Simulation summary

[HSEsol] tetragonal CsRb2PO4 (No. 121): theoretical minimum direct band gap = 5.192 eV